First-principles data

At the PBEsol level, the band of the Si-O stretch of OH bonded to Si (mixed with the bend of OH bonded to Si; motion of the slab's own bonds; the higher in wavenumber of 2 such; 2 modes per cell) at the reacting site after the step O-H* + Hf(MeCp)2Me(OMe) → O-Hf(MeCp)2Me* + MeOH on Q³ α-cristobalite SiO₂(101) surface (4.9 SiOH nm⁻²) (in-plane cell area of 1.6 nm²) (remark: such values missed their lab check in r2SCAN+rVV10; the product may have lower forms) shows a harmonic vibrational frequency (intensity-weighted average) of 964 cm⁻¹.